| Compound | Symmetry | Method | Result | expt. |
|---|---|---|---|---|
| Ni2CaAs2 | I4/mmm, #139 | r2SCAN | resistivity at room temperature with current parallel to a 33 μΩ·cm; resistivity parallel to c at room temperature 17 μΩ·cm | - |
| TiCoPtZn | F-43m | PBEsol | resistivity at room temperature with current parallel to a 35 μΩ·cm; resistivity parallel to c at room temperature 46 μΩ·cm | - |
| CoFe3 | P4/mmm, #123 | PBEsol | resistivity at room temperature with current parallel to a 5.7 μΩ·cm; resistivity parallel to c at room temperature 4.8 μΩ·cm | - |
| InIrRuY2 | Imm2, #44 | r2SCAN | resistivity at room temperature with current parallel to a 42 μΩ·cm; ρ (I ∥ b) at room temperature 44 μΩ·cm; resistivity parallel to c at room temperature 42 μΩ·cm | - |
| ordered W0.75Mo0.25 | Immm, #71 | PBEsol+SOC | resistivity at room temperature with current parallel to a 5.8 μΩ·cm; ρ (I ∥ b) at room temperature 5.9 μΩ·cm; resistivity parallel to c at room temperature 5.9 μΩ·cm | - |
| Au4Mg2Ca | I4/mmm, #139 | r2SCAN | resistivity at room temperature with current parallel to a 9.9 μΩ·cm; resistivity parallel to c at room temperature 14 μΩ·cm | - |
| PrSi | Pnma, #62 | r2SCAN | resistivity at room temperature with current parallel to a 70 μΩ·cm; ρ (I ∥ b) at room temperature 28 μΩ·cm; resistivity parallel to c at room temperature 77 μΩ·cm | resistivity = 102 μΩ cm (293 K) |
| Ni3Ca3Si2 | Pnma, #62 | PBEsol | resistivity at room temperature with current parallel to a 68 μΩ·cm; ρ (I ∥ b) at room temperature 25 μΩ·cm; resistivity parallel to c at room temperature 160 μΩ·cm | - |